Simulation summary

Calculations on Pb2ZnO3 in Immm with BEEF-vdW yield a computed direct band gap of 1.062 eV.
With vdW-DF2, we obtain for CaS3 in Aea2 (-2.25% biaxial strain in the (001) plane, other dimensions held) an E_strained − E_unstrained of 7.399 meV/atom and an average in-plane stress (tensile positive) of -2.334 GPa.
With r2SCAN meta-GGA, we obtain for Mg2ScIn in P4/mmm, No. 123 a D_calc of 3.937 g cm⁻³, a mean nearest-neighbor separation of 3.086 Å, a cell length a of 4.365 Å, a length of lattice vector c of 4.613 Å and an avg. NN distance at the In site (12 neighbors) of 3.146 Å.
Calculations on Ba2RuN2 in I4/mmm, No. 139 with HSE06 hybrid DFT (remark: doubtful: it includes the strain energy of another functional's geometry) yield an E_f of -0.50 eV atom⁻¹.
Calculations on InSbTe4 in C2/m with PET-OMAD-S (machine-learned potential) (remark: without LO-TO splitting) yield an ω_max(Γ) of 160 cm-1.
Calculations on Ca2SnF8 in C2/m, No. 12 (+0.75% [010]/[001] shear strain) with DFT (PBEsol) yield a static k value of 8.0.
With PET-MAD-S 1.6 (machine-learned potential), we obtain for Ti2AgCu in P4mm, No. 99 a volume of 15.6 Å^3/atom.
Calculations on GePb3C3Sn in R3m, No. 160 with DFT (PBEsol) yield a volume of 20.5 Å^3/atom.